Sn6InCu (R-3, #148), -1.2% uniaxial strain along [1-100] / DFT-HSE06 / density of states within about 0.2 eV of the Fermi energy: 0.500 states/eV per atom / strain energy: 0.642 meV atom⁻¹ / uniaxial normal stress (compression negative): -0.467 GPa
Ta4Li3CsO12 (Im-3, #204) / DFT-PBEsol / wavenumber of the lowest-lying optical phonon at the Brillouin zone centre (negative if imaginary): -30.31 cm^-1 / average ε∞: 5.861 / static refractive index n(0) averaged over directions: 2.421 / birefringence Δn (ne − no): 0.000
CdAg4La5 (P4/mmm, #123), -1% biaxial strain in the (001) plane / DFT-PBEsol / mean atomic volume: 26.7 Å^3/atom
Mg4BC (P-3m1, #164), P-3m1 order with 0% unlike pairs / PBEsol+D3 / density of states within about 0.4 eV of the Fermi energy: 0.255 states/eV per atom